First-principles data

With r2SCAN, we obtain for interstitial I in W (space group Im-3m) (most stable site, I next to 9 W, host W displaced off the lattice sites, I taken from I2 gas) (remark: not checked against measurements; the small cell strains the interstitial, raising its energy) a solution energy E_sol excluding zero-point energy of 14.73 eV and a heat of solution with zero-point correction of 14.77 eV.

Calculations on one Kr atom in amorphous SiO₂ (OH/Si = 1/6, modeled as Si₃₆O₇₅H₆) (most favorable site in one cell, center to nearest glass atom 3.26 Å before insertion, shortest contact after insertion 3.29 Å for Kr–O) with PBE0-D3(BJ) on r²SCAN+rVV10 geometries (remark: not checked against measurements; the glass is a bond-switching model) yield a dissolution energy (referenced to the free gas, negative if favorable) of -0.29 eV.

Calculations on vacancy-trapped fluorine in cubic Al (space group Fm3̄m, cubic) (F coordinated by 3 Al, vacancy formation energy included, F referenced to gas-phase F₂) with PBEsol on rescaled r²SCAN geometries (remark: not checked against measurements) yield a solution energy E_sol excluding zero-point energy of -2.34 eV and a ZPE-corrected solution energy (ZPE from r2SCAN) of -2.32 eV.

With r²SCAN on r²SCAN+rVV10 geometries, we obtain for one H2 molecule in non-crystalline Al₂SiO₅ (most favorable site in one cell, center to nearest glass atom 2.37 Å before insertion, shortest contact after insertion 2.27 Å for H–O) (remark: not checked against measurements; a learned potential made the glass) a dissolution energy (referenced to the free gas, negative if favorable) of -0.09 eV.